r²SCAN run on AgVF6 (R-3) (remark: doubtful) finished: harmonic average of the effective mass of holes over crystal directions = 2.069 m0
PET-OMat-S (machine-learned potential) run on Ti4CoAl3 (Cm) (remark: without LO-TO splitting) finished: highest phonon wavenumber at q = 0 (without LO–TO splitting) = 369 1/cm
LDA run on Ti3Co3Si2Ge (P-6) finished: DOS within ~0.2 eV of EF = 0.781 states/eV per atom
r²SCAN run on LaHfP2 (R-3m) finished: elastic constant C13 = 79.17 GPa, elastic constant C33 = 185.9 GPa, elastic constant C44 = 90.51 GPa, νH = 0.244, longitudinal acoustic velocity (polycrystalline average) = 5.277 km/s, transverse wave speed cT in a polycrystalline solid = 3.069 km/s
r²SCAN run on LiSeO4 (P-1) finished: E_f = -1.02 eV/atom
GW (G0W0 from PBE) run on MgCd4Zn3Te8 (P3m1) finished: calculated band-gap energy = 1.56 eV
r²SCAN+D3(BJ) run on C5H5ClIAs (P21/m), external pressure of 1 GPa (remark: doubtful) finished: electron band mass = 1.53 m0
SCAN run on rock-salt CsF (Fm-3m) finished: calculated band-gap energy = 6.04 eV; vs experiment: band gap 10.0 eV